Computed values

| crystal | system | theory | remark | result |
|---|---|---|---|---|
| saddle point of the gas-phase RhF$_{6}$ + CH$_{3}$CH(CH$_{3}$)OH → Rh(CH$_{3}$CH(CH$_{3}$)O)F$_{5}$ + HF protolysis step | multiplicity 4 | ωB97X-D3(BJ) | - | H-F distance (forming bond) 0.95 Å; H-F Mayer bond order (forming bond) 0.87 |
| otherwise hydrogen-terminated Si(110) surface | reaction Br* + H* → HBr(g) (recombinative desorption) at two top atoms that face each other across a trough (Si-Br and Si-H), 1.25 nm² slab cell | r2SCAN+rVV10 | not checked against measurements | reaction energy (to the separated products) 3.17 eV; reaction energy (to the adsorbed products, before desorption) 2.86 eV; desorption energy of the gaseous product 0.31 eV |
| amorphous In-Zn oxide (In:Zn = 1:3) | O atom (bonded to 2 In and 2 Zn; 3.59 Å from the defect) at an O vacancy (charge +2; the missing O was bonded to 1 In and 4 Zn; nearest metals Zn at 2.0 Å, Zn at 2.1 Å, Zn at 2.3 Å, In at 2.4 Å and Zn at 3.0 Å) | LAK on r2SCAN geometries | such values missed their lab check; a learned potential made the glass; includes a lasting rearrangement of the glass; the sign means little, as η is near 1 | quadrupole coupling C_Q of ¹⁷O -1.00 MHz |
| the reaction Ru(cymene)(chd)* → Ru(cymene)* + chd* on Ru(0001) precovered with 5.0 O per nm² | 1.59 nm² cell, chd: 1,3-cyclohexadiene, cymene: p-cymene | RPBE//rev-vdW-DF2 | the barrier may be too high, as the path starts above the reactants' lowest state; the path may rise further; only an estimate, as no saddle converged; the reactant is unbound in this method, so this means little | activation barrier from the adsorbed reactant 2.24 eV |